δ-Ni$_2$Al$_3$, Ga incorporated on the Ni sublattice ($\mathrm{Ga_{Ni}}$), 1/12 substitution | DFT-r2SCAN | substitution energy E$_{sub}$ 1.5 eV
Zr2Sn3S5Se5 in P3m1, As substituting for Se (site 5 of 5), 1 in 15 | r²SCAN+D3(BJ)-ATM (remark: doubtful: it includes the strain energy of another functional's geometry) | substitution energy E$_{sub}$ 2.4 eV
α-diplatinum silicide, Li incorporated on the Pt sublattice ($\mathrm{Li_{Pt}}$), 1/32 substitution | DFT-PBEsol | substitution energy E$_{sub}$ 0.7 eV
chalcopyrite zinc tin arsenide in I$\bar{4}$2d, Bi incorporated on the Sn sublattice ($\mathrm{Bi_{Sn}}$), 1/8 substitution | MACE-MPA-0 (machine-learned potential) | substitution energy E$_{sub}$ 0.8 eV
yttrium scandium nitride Y$_5$ScN$_6$ in C2/m, Hf incorporated on the Y sublattice ($\mathrm{Hf_{Y}}$) (site 3 of 3), 1/15 substitution | BLYP (remark: doubtful: it includes the strain energy of another functional's geometry) | substitution energy E$_{sub}$ -0.5 eV
tantalum rhodium carbide Ta$_2$RhC in R$\bar{3}$m, Nb incorporated on the Ta sublattice ($\mathrm{Nb_{Ta}}$), 1/14 substitution | mBEEF (remark: doubtful: it includes the strain energy of another functional's geometry) | substitution energy E$_{sub}$ 0.1 eV
Ru-Al compound Ru$_2$Al$_3$ in I4/mmm, Ni incorporated on the Al sublattice ($\mathrm{Ni_{Al}}$) (next to 9 Al and 5 Ru), 1/27 substitution | r²SCAN-L (remark: doubtful: it includes the strain energy of another functional's geometry) | substitution energy E$_{sub}$ 1.6 eV
Hf$_4$BC$_3$ in Pm$\bar{3}$m, F incorporated on the B sublattice ($\mathrm{F_{B}}$), 1/4 substitution | DFT-r2SCAN | substitution energy E$_{sub}$ -4.4 eV
W-Mo-Al compound WMo$_2$Al in P4$_2$/mmc, Mn incorporated on the W sublattice ($\mathrm{Mn_{W}}$), 1/8 substitution | SevenNet-l3i5 (machine-learned potential) | substitution energy E$_{sub}$ 0.1 eV
tantalum tungsten nitride TaWN in P31m, S incorporated on the N sublattice ($\mathrm{S_{N}}$) (site 2 of 2), 1/9 substitution | DFT-HSE06 | substitution energy E$_{sub}$ 3.5 eV
Se$_2$Cl in C2/m, Te incorporated on the Se sublattice ($\mathrm{Te_{Se}}$) (3-fold site), 1/24 substitution | rVV10 | substitution energy E$_{sub}$ -0.2 eV
rubidium copper carbide RbCuC$_2$ in P4$_2$/mmc, N incorporated on the C sublattice ($\mathrm{N_{C}}$), 1/16 substitution | DFT-HSE06 (remark: doubtful: it includes the strain energy of another functional's geometry) | substitution energy E$_{sub}$ -0.4 eV
titanium gallium aluminum germanide Ti$_4$Ga$_2$AlGe$_5$ in C2, Hf incorporated on the Ti sublattice ($\mathrm{Hf_{Ti}}$) (12-fold site), 1/16 substitution | DFT-PBEsol | substitution energy E$_{sub}$ -0.2 eV
L12 Ni3Sn in Pm-3m, Ir substituting for Ni, 1 in 24 | PET-OMat-S (machine-learned potential) | substitution energy E$_{sub}$ 0.3 eV
rhombohedral KBrF6 (potassium hexafluorobromate) in R-3m, No. 166, rubidium dopant on a potassium site, sublattice concentration 1/8 | PET-OMat-S (machine-learned potential) | substitution energy E$_{sub}$ -0.1 eV
La$_2$GeI$_2$ in R$\bar{3}$m, As incorporated on the Ge sublattice ($\mathrm{As_{Ge}}$), 1/7 substitution | r²SCAN-L (remark: doubtful: it includes the strain energy of another functional's geometry) | substitution energy E$_{sub}$ -3.1 eV